Calculated properties

According to HSE06 ΔSCF on r²SCAN+rVV10 geometries, a surface Zn atom (bonded to 4 O, and to O of the adsorbate; 1.4 Å below the adsorbate-free surface's top heavy atom) beside reacted acetic acid (split into C2H3O2 (on Zn) and H (on O)) on hydroxylated wurtzite ZnO(10-10), with 3.0 terminal OH, 3.0 bridging OH and 3.0 H2O per nm² (coverage 0.75 per nm²) (remark: other products may be lower) has a core-level Zn 2p3/2 binding-energy shift (relative to the substrate's own line) of 0.44 eV.